Calculated properties

formula, case, method, remark, only stable charge state within the gap of amorphous InGaZn4O7 [e]
interstitial H near the interface of amorphous HfO2 on amorphous InGaZn4O7, "1.1 Å into the amorphous HfO2 from interface 1, bonded to 1 O at charge +1, bonded to 1 Hf + 1 Zn at charge -1", HSE06, one site in one model; shallow levels aren't counted, 1